Calculations on a Zn atom (bonded to 4 O; 3.75 Å from the defect) at an O vacancy holding one H (charge -1; as H on metal; the missing O was bonded to 2 In and 1 Ga; nearest metals In at 1.9 Å, Ga at 1.9 Å, In at 2.1 Å, Zn at 3.9 Å and Zn at 3.9 Å) in amorphous InGaZnO4 of low density (5.53 g/cm³) with HSE06 on r2SCAN geometries (remark: such values missed their lab check; a learned potential made the glass; metals trap two of the electrons, and in HSE06 such forms are almost never as stable as charge +1) yield a quadrupole coupling C_Q of ⁶⁷Zn of -27.5 MHz.